DFT results

formula  space group  system  observed  theory  result
NbAgCo4  #216  -  -  HSE06  computed band gap 0.00 eV
rock-salt strontium monoxide  #225  uniaxially strained by -1.6% along [111]  unstrained SrO (Fm-3m): refractive index 1.87 (at 589.3 nm, 293 K); unstrained SrO (rocksalt, Fm-3m): electronic permittivity 3.46  r2SCAN+D4  wavenumber of the lowest-lying optical phonon at the Brillouin zone centre (negative if imaginary) 219.5 cm-1; mean electronic dielectric constant ε∞ 3.525; zero-frequency electronic refractive index (directional average) 1.877; extraordinary minus ordinary refractive index -0.007